Calculated properties

## MoWS4 in Pm, atomically thin sheet, 4L
DFT (PBE) results
remark: doubtful
ionization potential: 5.24 eV

## Ge7Si5 in P3m1
GFN1-xTB (tight binding) results
elastic constant C33: 146.5 GPa
elastic constant C44: 29.14 GPa
Poisson's ratio (Hill average): 0.286
Vickers hardness (empirical estimate): 5.689 GPa

## L21 AlFe2Nb, (110)-oriented surface, 10.5 Å thick layer
DFT (PBE) results
remark: doubtful
surface energy: 2.65 J/m²

## chalcopyrite zinc germanium diarsenide, silicon-on-arsenic substitution, +3% (001) epitaxial strain, dopant fraction 1/16
PET-OMat-S (machine-learned potential) results
substitution energy: 0.93 eV

## InAl5N6 in P31m
DFT (r2SCAN) results
lattice constant a: 5.498 Å
lattice constant c: 5.101 Å

## SnBaGe2 in Cmcm
DFT (r2SCAN) results
density of states within about 0.4 eV of the Fermi level: 0.320 states/eV per atom

## Al3CuIr2Ru2 in I-4m2
vdW-DF-C09 results
remark: doubtful: it includes the strain energy of another functional's geometry
energy of formation: -0.52 eV per atom

## corundum-type gallium sesquioxide, (0001)-oriented surface, 9.1 Å thick layer
WC results
theoretical band gap: 2.59 eV
experiment: bulk Ga2O3 (α, corundum, R-3c): band gap = 5.1 eV